Computed values

Formula; Space group; Functional; Result
Nd2 O4; C2/m; r2SCAN meta-GGA; "self-trapped hole level depth 2.05 eV; E_ST(h⁺) 0.879 eV"
F7 K1 O4 Re2; P2/c; r2SCAN+rVV10; "self-trapped hole level depth 2.11 eV; E_ST(h⁺) 0.79 eV"
calcium cadmium selenide (CaCdSe₂); P4̄m2; r2SCAN+rVV10; "self-trapped hole level depth 0.55 eV; E_ST(h⁺) 0.12 eV"
As1 Nb1 O5; P4/n; r2SCAN+rVV10; "self-trapped hole level depth 1.75 eV; E_ST(h⁺) 0.565 eV"
ilmenite magnesium metastannate; -; r2SCAN+rVV10; "self-trapped hole level depth 1.78 eV; E_ST(h⁺) 0.651 eV"
Na2SiO3; Cmc21; r2SCAN meta-GGA; "self-trapped hole level depth 2.14 eV; E_ST(h⁺) 0.85 eV; energy level above the VBM of a hole self-trapped on O 2.14 eV"
C1 N4 Si2; Aea2; r2SCAN meta-GGA; "self-trapped hole level depth 0.81 eV; E_ST(h⁺) 0.288 eV"
barium aluminum pentafluoride; P2₁2₁2₁; r2SCAN meta-GGA; "self-trapped hole level depth 4.56 eV; E_ST(h⁺) 1.844 eV"
bismuth orthoniobate; Cmc2₁; r2SCAN meta-GGA; "self-trapped hole level depth 0.96 eV; E_ST(h⁺) 0.361 eV"
Nb9VO25; I-4; r2SCAN meta-GGA; "self-trapped hole level depth 1.72 eV; E_ST(h⁺) 0.56 eV; energy level above the VBM of a hole self-trapped on O 1.72 eV"
scheelite SrWO4; I41/a; r2SCAN meta-GGA; "self-trapped hole level depth 1.78 eV; E_ST(h⁺) 0.541 eV"
Ba3(AsO4)2; R-3m; r2SCAN meta-GGA; "self-trapped hole level depth 2.82 eV; E_ST(h⁺) 0.98 eV"